| Compound | Case | Method | Remark | Result |
|---|---|---|---|---|
| AlCl3 adsorption complex on an amorphous SiO2 surface carrying Si-CH3 groups (4.1 groups/nm²) | molecular adsorbate, areal density 0.69 nm⁻² | rev-vdW-DF2//r2SCAN+rVV10 | not checked against measurements; one small patch, and a learned potential made the glass; counts from the monomer, though the vapour can be largely dimers | Ead (negative values indicate attraction to the surface) -1.18 eV |
| water molecule taken up intact or as two OH groups by amorphous InGaZnO4 formed by cooling at 270 kelvin per picosecond | at a site beside a void where it rests at charge 0 as two hydroxyls, with O bonded to Ga at 1.99 Å, Zn at 2.02 Å, Zn at 2.03 Å, and O bonded to Ga at 2.03 Å, In at 2.26 Å, In at 2.46 Å, Fermi level at the conduction band minimum, against water vapour | HSE06 | a learned potential made the glass; not checked against measurements, and a related check on crystals missed; without dispersion; one site in one model | defect formation energy E^f[X^q] for q = 0 -1.35 eV |
| Ga0.75Sc0.25N:Gd (4.17 cat%), layered hexagonal structure with the layers fixed flat | fully relaxed Ga34Sc12Gd2N48 supercell, one special quasi-random structure | r2SCAN+rVV10 | not checked against measurements | a-axis length 3.445 Å; lattice constant c 4.601 Å |
| Ru(CH3C(CH)C(CH2)CH3) fragment adsorbed on the (10-11) surface of ruthenium | - | r2SCAN+rVV10//rev-vdW-DF2 | the same calculation in rev-vdW-DF2 missed its lab check | energy of formation from Ru(s), CH4(g) and H2(g) 4.79 eV |
| dissociation of adsorbed RhCl into adsorbed Rh and Cl on Rh(211) | - | r2SCAN+rVV10//rev-vdW-DF2 | this method puts whole depositions too far uphill; the slab's lower magnetic state isn't used | reaction energy E_rxn, non-interacting separate adsorbates 0.00 eV |
| chlorinated monoclinic HfO2(-111), with 2.3 terminal Cl and 6.9 bridging Cl per nm² | surface Hf atom (bonded to 6 O and Cl; 2.9 Å below the surface's top heavy atom; one of 3 alike) | r2SCAN ΔSCF on r2SCAN+rVV10 geometries | its lab check passed, but had no case like this; its calibration, in a metal, may not carry over; less sure for a transition metal in a compound | vacuum-referenced Hf 4f7/2 core-level binding energy calibrated against one experimental peak 23.36 eV |
| Si–O bond cleavage by aqueous HF2⁻ in the low-k organosilicate cluster model Si(CH3)2F-OSiH3 | 3 added explicit waters, c(etchant) = 1 mol/L, along the associative path | ωB97M-V/C-PCM//B3LYP-D4 | this method missed its lab check; the change with temperature is unreliable | log10 k (Eyring, per bond, k in s⁻¹, 80 °C, 1 M etchant) 1.6 |
| W/o-Hf0.5Zr0.5O2/W stack in short circuit ((001)-oriented Pca2_1 film, (110)-oriented metal) | 8 cation planes thick, ordered alloy, bcc W strained to fit the film, abrupt single-domain model, polarization counted from cubic fluorite, with 1 O removed for each outermost cation at its top interface, polarized away from the top interface | PBEsol on r2SCAN+rVV10 geometries | the same calculation in HSE06 missed its lab check | electron Schottky barrier height with polarization pointing away from the interface 1.27 eV; n-type Schottky barrier with polarisation pointing towards the interface 1.64 eV; depth of the valence-band maximum below the electrode Fermi level (P away from the interface) 2.79 eV; depth of the valence-band maximum below the electrode Fermi level (P toward the interface) 2.42 eV |